compound & space group & case & functional & remark & result \\
\hline
diamond cubic Si & Fd-3m & In on Si's site next to interstitial Ni, in its lowest form at each charge & DFT-r2SCAN & - & (+1/0) thermodynamic transition level above the valence band edge 0.04 eV; ∂(ε(+1/0) − E$_{VBM}$)/∂P -2 meV/GPa; shift per unit pressure of the (+1/0) trap depth measured from the conduction band edge, E$_C$ − E$_T$ -15 meV/GPa \\
zircon (ZrSiO$_4$) & - & lithium dopant on a silicon site (Li$_{\mathrm{Si}}$) & DD-RSH-CAM & - & (0/-2) thermodynamic transition level above the valence band edge 3.22 eV; (0/-2) thermodynamic transition level below the conduction band edge 4.77 eV; (-2/-3) thermodynamic transition level above the valence band edge 3.29 eV; (-2/-3) thermodynamic transition level below the conduction band edge 4.71 eV \\
monoclinic hafnia & P2$_1$/c, no. 14 & lanthanum dopant on a hafnium site neighboring a copper interstitial defect (La$_{\mathrm{Hf}}$–Cu$_{\mathrm{i}}$), charge-state-specific ground-state geometry & DD-r2SCAN & not checked against measurements & (+1/0) thermodynamic transition level above the valence band edge 3.23 eV; ∂(ε(+1/0) − E$_{VBM}$)/∂P -20 meV/GPa; shift per unit pressure of the (+1/0) trap depth measured from the conduction band edge, E$_C$ − E$_T$ 28 meV/GPa \\
4H-silicon carbide & P6$_3$mc, no. 186 & silicon antisite on the carbon site neighboring a fluorine interstitial defect (Si$_{\mathrm{C}}$–F$_{\mathrm{i}}$), k configuration on the C sublattice, M(q = +3) = 0 μ_B, M(q = +2) = 1 μ_B & DFT-HSE06 & one charge is never the lowest (negative U) & (+3/+2) thermodynamic transition level above the valence band edge 1.03 eV; (+3/+2) thermodynamic transition level below the conduction band edge 2.11 eV \\
alpha-quartz silicon dioxide & P3$_2$21, no. 154 & phosphorus dopant on a silicon site neighboring a phosphorus dopant on a silicon site (P$_{\mathrm{Si}}$–P$_{\mathrm{Si}}$), spin-polarized, total moment 1 μB at charge state -1 and 0 μB at charge state -2, not the lowest-energy structure but a metastable one at charge state -2 & HISS & one charge is never the lowest (negative U); it has rearranged away from the named sites; this method missed its lab check & (-1/-2) thermodynamic transition level above the valence band edge 7.23 eV; (-1/-2) thermodynamic transition level below the conduction band edge 1.74 eV \\